Zn_Ni in the outermost plane of the ferromagnetic Ni(100) surface by rev-vdW-DF2 => h_Zn above the clean-surface top atomic plane 0.22 Å, off-site displacement of Zn 0.22 Å, Zn–Ni nearest-neighbour distance 2.50 Å, atoms-in-molecules (AIM) charge of zinc 0.23 e, shift in the total slab moment -1.5 μ_B, largest atomic displacement in the host lattice 0.03 Å
BeO (space group P63mc), wurtzite structure, in tension along [10-10], other stresses relaxed by RPBE => tensile stress (true) at 1% extension 3.70 GPa, tensile stress (true) at 2.5% extension 8.99 GPa, tensile stress (true) at 5% extension 17.1 GPa, tensile stress (true) at 7.5% extension 24.1 GPa, tensile stress (true) at 10% extension 29.4 GPa, tensile stress (true) at 12.5% extension 31.8 GPa
transition state of the gas-phase ligand exchange Ta(N(CH3)2)5 + SiH2Cl2 → Ta(N(CH3)2)4Cl + SiH2ClN(CH3)2, singlet path, step 2 of 2 by ωB97X-D3(BJ) => distance between the Ta and N atoms whose bond is broken in the reaction 2.36 Å, Ta–N Mayer BO (bond cleaved in the reaction) 0.35, distance between the Si and Cl atoms whose bond is broken in the reaction 2.32 Å, Si–Cl Mayer BO (bond cleaved in the reaction) 0.65, r_Ta–Cl (bond formed during the reaction) 2.58 Å, Mayer bond order (MBO) of the Ta–Cl bond created during the reaction 0.56
amorphous In-Ga-Zn oxide (In:Ga:Zn = 2:1:3), Ga atom (bonded to 4 O; 2.90 Å from the defect) at interstitial H (charge +1; as a hydroxyl; nearest metals Zn at 2.4 Å, Zn at 2.5 Å, Zn at 2.6 Å, Ga at 2.9 Å and Zn at 3.2 Å) by HSE06 on r²SCAN geometries (remark: such values missed their lab check; a learned potential made the glass; includes a lasting rearrangement of the glass) => ⁷¹Ga C_Q -6.6 MHz
bare Co(0001), Cl atom (in Cl3Ti; bonded to Ti, and to Co of the surface; one of 3 alike) of the adsorbed product of the step TiCl4 → TiCl3* + Cl*, coverage 1.19 per nm² by PBEsol ΔSCF on r²SCAN+rVV10 geometries (remark: not checked against measurements; the product may have lower forms) => BE(Cl 2p3/2) + Φ(adsorbate-free surface) − BE(Cl 2p3/2, Cl bonded to Ti in TiCl4 gas) -2.20 eV
dissociation of adsorbed CH3CH(CH3)OH to adsorbed CH3CH(CH3)O and H on Ru(0001) with 2.5 preadsorbed acetylacetonate ligands per nm², 1.59 nm² cell, acac: acetylacetonate by RPBE//rev-vdW-DF2 (remark: the barrier may be too high, as the path starts above the reactants' lowest state; any barrier to entering the layer is left out) => TS energy vs. gas-phase reactant 1.28 eV
interstitial Cl in amorphous Ga-Zn oxide (Ga:Zn = 2:1), at a site where it rests at charge -1 as a chloride ion, with Cl bonded to Zn at 2.25 Å, Ga at 2.55 Å, Fermi level at the conduction band minimum, against ½Cl2 by HSE06 (remark: a learned potential made the glass; not checked against measurements; one site in one model; includes a lasting rearrangement of the glass) => energy required to form the defect in charge state -1 -1.20 eV
gas-phase protolysis Rh(EtCp)(cod) + CH3OH → Rh(CH3O)(cod) + EtCpH, EtCpH: 1-ethylcyclopentadiene, cod: 1,5-cyclooctadiene by PBE0-D3(BJ)//ωB97X-D3(BJ) (remark: the same calculation in ωB97M-V missed its lab check on transition metals' reaction enthalpies) => heat of reaction ΔH at 298 K 161.4 kJ/mol
gaseous Ru(chd)(CO), name: carbonyl(1,3-cyclohexadiene)ruthenium by binary-encounter-Bethe (BEB) theory on G0W0 levels//ωB97X-D3(BJ) (remark: not checked against measurements) => total electron-impact ionization cross section at 50 eV 25.3 Å², total electron-impact ionization cross section at 70 eV 26.5 Å², total electron-impact ionization cross section at 100 eV 25.8 Å², total electron-impact ionization cross section at 200 eV 20.5 Å², total electron-impact ionization cross section at 500 eV 12.1 Å², total electron-impact ionization cross section at 1000 eV 7.36 Å²
hydroxylated α-cristobalite SiO2(101) (single silanols, 4.9 OH/nm²), band of the symmetric C-H stretch of CH3 bonded to N (4 modes per cell) at the reacting site after the step O-Mo(NMe2)3* → O-MoH(NMe2)2* + MeN=CH2 (earlier: Mo(NMe2)4 binds at O-H and loses NMe2 as HNMe2), 1.6 nm² cell by rev-vdW-DF2 (remark: not checked against measurements; the product may have lower forms) => IR intensity per cell from the dynamic dipole normal to the surface 79 km/mol
hydroxylated hexagonal La2O3(0001) with a surface OH concentration of 10.0 × 10¹⁴ cm⁻², Al atom (in CH3Al; bonded to C, and to 3 O of the surface) of the adsorbed product of the step O-H* + O-AlMe2* → (O)2AlMe* + CH4 (earlier: AlMe3 monomer binds at O-H and loses Me as CH4), coverage 0.83 per nm² by r²SCAN+rVV10 (remark: one of several forms of this termination; the surface is metastable, as it has a lower form; the product may have lower forms) => d_Al-C 1.96 Å, shortest adsorbate–surface Al–O distance 1.76 Å, longest Al–O bond length to the surface 1.84 Å, height along the surface normal, measured from the adsorbate-free slab's topmost heavy atom 0.6 Å
the reaction Al(C2H5)3* → Al(C2H5)2* + C2H5* on Al/Rh-terminated RhAl(110) precovered with 9.9 F per nm², 1.01 nm² cell by optB88-vdW//rev-vdW-DF2 (remark: the same calculation in rev-vdW-DF2 missed its lab check on clean surfaces' barriers; the layer has a lower arrangement that the search missed; the surface itself rearranges; counts from the reactant's rearranged layer; the top may be too high, as its layer is in a higher form than the reactant's; the search may have missed a lower arrangement of the layer; may include a further rebuilding of the surface; any barrier to entering the layer is left out) => TS energy vs. gas-phase reactant -2.36 eV
reaction Hf(CH3O)(MeCp)2(CH3)* → Hf(MeCp)2(CH3)* + CH3O* on Si-terminated HfSi(210) (axes b < c < a) by rev-vdW-DF2 (remark: DFT didn't follow the whole path) => Hf–O distance in the transition state, breaking bond 3.04 Å, magnitude of the imaginary vibrational wavenumber at the saddle point, slab kept rigid 50 cm⁻¹, net Bader charge on the adsorbate in the activated complex -0.29 e, zero-point energy correction to the forward activation energy -0.02 eV
SiC (space group P63mc), Mo on Si's site at the C core of the basal 90° Shockley partial, 4H polytype, Burgers vector 1/3⟨1-100⟩, line along ⟨11-20⟩, glide plane (0001), core structure: glide set, with the single-period reconstruction, one defect per 12.3 Å of line by HSE06 on r²SCAN geometries (remark: the same calculation in r2SCAN missed its lab check in Si; the clean core has a lower form, which was corrected for) => segregation energy to the dislocation with EF at VBM + 0.51 eV, sign chosen so that positive means attraction 1.61 eV, segregation energy to the dislocation with EF at VBM + 2.61 eV, sign chosen so that positive means attraction 2.22 eV
AlH(N(CH3)2)2 adsorbed on Al-terminated D023-ZrAl3(110) by detailed balance with unit sticking on rev-vdW-DF2 (remark: this method missed its lab check on binding energies) => log10 of the rate constant for desorption in s⁻¹ at 200 °C -11.9, log10 of the rate constant for desorption in s⁻¹ at 300 °C -6.4, log10 of the rate constant for desorption in s⁻¹ at 400 °C -2.6
indium zinc oxide (amorphous, 1 In per 5 Zn), O atom (bonded to 1 In and 3 Zn; 3.83 Å from the defect) at an O vacancy (charge +2; the missing O was bonded to 2 In and 2 Zn; nearest metals Zn at 2.0 Å, In at 2.4 Å, Zn at 2.6 Å, In at 2.9 Å and Zn at 3.3 Å) by r2SCAN (remark: not checked against measurements; a learned potential made the glass; without the cell's charged background, about 0.2 eV higher per unit of positive charge; with the core hole its sign may differ) => initial-state chemical shift of the O 1s binding energy from its mean in the defect-free film 0.04 eV, initial-state O 1s core-level shift (CLS) from the same atom's binding energy in the pristine structure -0.05 eV
SiBr3CH3 adsorbate on Mo5Si3(110), Si-terminated by optB88-vdW//rev-vdW-DF2 (remark: the same calculation in rev-vdW-DF2 missed its lab check; an adsorbed state has a lower form, perhaps behind a barrier) => adsorbate binding energy (negative = attractive) -0.61 eV, formation energy (gas-phase reference states: CH4, SiH4, HBr, H2) -2.93 eV
H2O(ads) → OH(ads) + H(ads) on Mo(110) at a C6H6 precoverage of 1.7 nm⁻², 1.75 nm² cell by rev-vdW-DF2 (remark: this method missed its lab check on clean surfaces' barriers; any barrier to entering the layer is left out) => TS energy vs. gas-phase reactant -0.22 eV
amorphous form of Ga2O3, O atom (bonded to 3 Ga; 3.50 Å from the defect) at an O vacancy with one H 2.6 Å away (charge -1; as H on metal; the missing O was bonded to 4 Ga; the metals nearest to the vacant site are Ga at 1.5 Å, Ga at 1.8 Å, Ga at 2.3 Å, Ga at 2.3 Å and Ga at 3.3 Å) by r2SCAN (remark: not checked against measurements; a learned potential made the glass; metals trap two of the electrons; without the cell's charged background, about 0.2 eV higher per unit of positive charge; with the core hole its sign may differ) => initial-state chemical shift of the O 1s binding energy from its mean in the defect-free film 0.23 eV, initial-state O 1s core-level shift (CLS) from the same atom's binding energy in the pristine structure 0.03 eV
Nb4N3 (space group I4/mmm), one H atom captured by the N monovacancy, the lowest of the inequivalent N sites, H next to 6 Nb, including the vacancy's formation, H taken from H2 gas, removed N referred to the pure element by PBEsol on rescaled r²SCAN geometries (remark: not checked against measurements; a site further from the vacancy may bind it more) => heat of solution without zero-point correction 1.93 eV, solution energy E_sol with r²SCAN ZPE 1.98 eV
monolayer of WSe2, one impact of a neutral 5 eV H atom, incident along the normal, aimed at a point 0.1 Å from the highest W atom, on a line that passes 1.84 Å from Se at the top and 1.87 Å from Se at the top, slab at 0 K, at the moment of the greatest force on the projectile by r2SCAN (remark: not checked against measurements; one trajectory, not a mean) => potential energy referenced to the undisturbed surface and a distant projectile 4.94 eV
the reaction Si3H8* → SiH3SiH2SiH2* + H* on Co/Si-terminated CoSi(100) precovered with 8.5 Cl per nm², 1.17 nm² cell by harmonic transition-state theory on RPBE//rev-vdW-DF2 (remark: the surface itself rearranges; it may split as it lands; the layer rearranges into a higher form than its reference, and a lower one may exist; the reactant is unbound in this method, so this means little) => log₁₀ of the forward rate constant kf (s⁻¹) at 200 °C -7.9, log₁₀ of the forward rate constant kf (s⁻¹) at 300 °C -4.6, log₁₀ of the forward rate constant kf (s⁻¹) at 400 °C -2.2
zinc-blende ZnS(110), with one H2S for each top Zn, a third of them split into SH and H, band of the umbrella of CH3 bonded to Si (3 modes per cell) at the reacting site after the step S-H* + SiMe3(NMe2) → S-SiMe3* + HNMe2, 1.2 nm² cell by rev-vdW-DF2 (remark: the product may have lower forms) => intensity-weighted average harmonic wavenumber 1237 cm⁻¹
AlIr (space group Pm-3m), one I atom captured by the Al monovacancy by r2SCAN (remark: not checked against measurements; the real crystal is probably full of vacancies, unlike this ideal one; the small cell strains the interstitial, raising its energy) => log10 of the vacancy-to-host-atom ratio at which half of the iodine is trapped at 100 °C -95.4, log10 of the vacancy-to-host-atom ratio at which half of the iodine is trapped at 400 °C -52.8, log10 of the vacancy-to-host-atom ratio at which half of the iodine is trapped at 800 °C -33.0